Calculated properties

Crystal  Space group  System  Theory  Remark  Result
La3Ni2TaO9  P21/c  -  r²SCAN+U  -  shear modulus 72 GPa; Young's modulus E 187 GPa
(112)-oriented Cs2PbGe surface  I-4c2  -  r²SCAN  -  E_surf 0.16 J m⁻²
LiZnInP2  P-4m2  -  HSE  -  heat of formation -0.50 eV per atom
Mo2Si2O7  C2/m  -  a learned potential, Reuss's bound at 300 K, on a structure that the potential relaxed and DFT didn't  -  MLFF Reuss bound on the bulk modulus at room temperature 180.0 GPa
Cs3(P2O2F10)(PF6)  P-1  -  r²SCANh  -  computed E_g (direct) 6.19 eV; volumetric mass density 3.52 g cm⁻³; ΔE vs. competing phases 68 meV atom⁻¹
BaC6Te  R3c  -  r²SCAN, of the electrons alone, at long wavelengths  -  birefringence 0.122; refraction index 2.154
Sc3HfN4  Pm-3m  -  GGA-PBEsol  -  volumetric mass density 6.88 g cm⁻³; ΔE vs. competing phases -3 meV atom⁻¹; density of states at the Fermi energy 0.14 per eV per atom
MgAs2Te2Se2  R-3m  -  vdW-DF-cx  -  magnetic moment 0.00 Bohr magnetons per atom
Zr3Os4Al  R-3m  -  r²SCAN  with spin-orbit coupling  ΔE vs. competing phases 35 meV atom⁻¹
MoRe  Pm-3m  -  r²SCAN  -  logarithmically averaged phonon energy ħω_log 14.2 meV; r2SCAN London penetration depth λ_L in the clean limit 33 nm; ξ_clean (r²SCAN) 20 nm; Fermi-surface variation of the superconducting energy gap Δ calculated with r2SCAN 33 %; r2SCAN product λ⟨ω²⟩ of EPC constant and mean square phonon frequency 384 meV²
galena (lead sulphide)  Fm-3m  (210) surface  r²SCAN+rVV10  -  E_surf 0.44 J m⁻²
Sb4AsTe4  P-3m1  -  r²SCAN, from the Fermi surface  -  ⟨ω_p⟩ (r2SCAN) 4.77 eV
RbKBi2O6  Fm-3m  -  r²SCAN  -  root-mean-square band velocity at E_F 2.62 10⁵ m/s; plasma frequency along the a axis 2.45 eV; b-axis plasma energy ħω_p 2.45 eV; ω_p (E ∥ c) 2.45 eV
(311)-oriented Ba2MgTaO6 surface  Fm-3m  -  r²SCAN  -  E_surf 0.91 J m⁻²
Pd3H2  R-3c  spin-orbit: if heavy  r²SCAN  -  logarithmic moment ω_log of the Eliashberg spectral function at the r2SCAN level, after any spin-orbit correction 24.9 meV; clean-limit London penetration depth (r2SCAN, with any spin-orbit correction) 41 nm; coherence length ξ of the defect-free superconductor from r2SCAN, with any correction for spin-orbit interaction 1305 nm; λ × mean-squared phonon energy from r2SCAN (SOC correction included, if any) 940 meV²
W5Mo  Cmmm  (021) surface  r²SCAN+rVV10  -  E_surf 4.08 J m⁻²